formula; system; theory; remark; minimum E_seg with respect to an equivalent bulk RuAl site (negative if bound) [eV]
CsCl-type RuAl Σ3 (111)[1-10] symmetric tilt boundary with Cu replacing Al; areal solute density 1.62 atoms/nm²; r2SCAN; not checked against measurements; -0.65